First-principles data

When CsGeO6Br (P312) is calculated with DFT (PBEsol) (remark: doubtful: two programs disagree under PBEsol), the formation energy is -0.78 eV atom⁻¹.

When Zr3TiS8 (R-3m) (at p = 2 GPa) is calculated with HSE06+D3, the ΔV/V is -6.528 %.

We ran DFT (r2SCAN) on Mg3WPd12 (P4/mmm) and found that its average DOS within approximately ±0.4 eV of the Fermi level is 0.680 states/eV per atom.

When Ni2Fe3Co2 (Imm2) is calculated with hybrid DFT (HSE06) (remark: doubtful: it includes the strain energy of another functional's geometry), the formation energy is -0.08 eV atom⁻¹.

When LaTiFe2Ge2 (P-3m1) is calculated with LAK, the average DOS within approximately ±0.2 eV of the Fermi level is 0.546 states/eV per atom.

We ran DFT (r2SCAN) on PdAu2 (C2/m) (uniaxially strained by -3.6% along [010]) and found that its a-axis length is 9.129 angstrom, its b-axis length is 3.926 angstrom, its c lattice constant is 5.839 angstrom, its mass per unit volume is 16.69 g/cc, its ⟨dNN⟩ is 2.825 angstrom and its shortest Pd–neighbor distance in the first coordination shell is 2.816 angstrom.

When Co4CuSn5 (P4/mmm) is calculated with optB86b-vdW (remark: doubtful: it includes the strain energy of another functional's geometry), the formation energy is 0.15 eV atom⁻¹.

We ran DFT (r2SCAN) on CoAu2Ni2 (I4mm) and found that its magnetization M is 0.61 μB per atom.

When MgBeMn4Se6 (P3m1) is calculated with DFT (r2SCAN), the volume per atom is 24.5 Å3/atom.

When fergusonite YNbO4 (+1.12% [100]/[010] shear strain) is calculated with DFT (PBEsol) (remark: doubtful), the electron effective mass is 1.33 m0.

We ran PET-OMAD-S (machine-learned potential) on BaSrTe2 (P4/mmm) and found that its formation energy is -1.73 eV atom⁻¹.

We ran hybrid DFT (HSE06) on theta-Al2O3 (C2/m) (uniaxially strained by +3.6% along [100]) and found that its longest O–X distance (X = first-shell neighbor) is 1.996 angstrom and its mean ε_trans is -0.957 %.

We ran DFT (r2SCAN) on ScNi3Ga2 (P63/mmc) (uniaxially strained by -1% along [0001]) and found that its computed bandgap energy is 0.00 eV.

We ran DFT (PBEsol) on SnGe4Se3Te2 (I4mm) ((110) biaxial strain, ε∥ = +2%, ε⊥ = 0) and found that its computed bandgap energy is 0.23 eV.

When W2C (P-31m) (-2% biaxial strain in the (11-20) plane) is calculated with DFT (PBEsol), the reflectivity R(λ = 589 nm) is 48.28 %, the real part of the complex refractive index at 589 nm is 3.341, the imaginary part of the refractive index at 589 nm is 2.645, the real part of the complex refractive index at 193 nm is 2.140 and the imaginary part of the refractive index at 193 nm is 2.129.

When NbCu7 (Fm-3m) is calculated with MACE-MPA-0 (machine-learned potential), the formation energy is 0.22 eV atom⁻¹.

When CaTaNO2 (P4/mmm) is calculated with SCAN, the electron effective mass is 0.40 m0.

We ran sX-LDA on Al2Ge2O7 (C2/c) and found that its computed bandgap energy is 5.37 eV.

When SrPbZn2Cl8 (I-4) is calculated with DFT (PBEsol), the formation energy is -1.51 eV atom⁻¹.

When LaCuAl4Ge2 (R-3m) is calculated with DFT (r2SCAN), the formation energy is -0.45 eV atom⁻¹.

When BaSrYVO6 (I-4) (on the lattice of BaSrYTaO6) is calculated with DFT (PBEsol) (remark: doubtful: two programs disagree under PBEsol), the electron effective mass is 1.09 m0.

When Co2Ag2CuNi (C2/m) is calculated with DFT (LDA), the magnetization M is 0.61 μB per atom.

We ran hybrid DFT (HSE06) on HfSn2Se6 (C2/m) and found that its computed bandgap energy is 0.88 eV.

When Co3CuSe4S4 (C2/m) (+4.5% [010]/[100] shear strain) is calculated with PET-MAD-S 1.6 (machine-learned potential), the strain energy per atom is 2.749 meV/atom and the shearing stress is 1.121 GPa.

When InAlPSb (Pmmm) is calculated with mBEEF (remark: doubtful: it includes the strain energy of another functional's geometry), the formation energy is 0.39 eV atom⁻¹.

We ran DFT (PBEsol) on Gd2PdAl4Si2 (I4/mmm) and found that its magnetization M is 1.55 μB per atom.

We ran DFT (PBEsol) on Ni2CuGa (P4/mmm) (cell parameters taken from Ni2CuSn) and found that its ΘD (elastic) is 353.3 K.

When Ni3Ag (Pm-3m) is calculated with PET-OMat-S (machine-learned potential), the isotropic shear modulus μ (Hill approximation) is 66.87 GPa, the modulus of elasticity (Hill average) is 176.8 GPa, the C11 is 217.2 GPa, the C12 is 140.3 GPa, the C44 is 96.80 GPa and the polycrystalline Poisson's ratio ν (Hill average) is 0.322.

We ran HSE06+D3 on C6H10Cl4N4Pd (P-1) and found that its computed bandgap energy is 3.55 eV.

We ran DFT (PBEsol) on Fe14AlSn (Cmmm) (biaxially strained by +1% in the (010) plane) and found that its a-axis length is 5.875 angstrom, its b-axis length is 7.936 angstrom, its c lattice constant is 8.050 angstrom, its mass per unit volume is 8.208 g/cc, its ⟨dNN⟩ is 2.434 angstrom and its shortest Al–neighbor distance in the first coordination shell is 2.468 angstrom.

We ran hybrid DFT (HSE06) on ScCu5Sb (P4/mmm) and found that its average DOS within approximately ±0.2 eV of the Fermi level is 0.389 states/eV per atom.

When Zr7C3N4 (R-3m) is calculated with WC, the average DOS within approximately ±0.4 eV of the Fermi level is 0.272 states/eV per atom.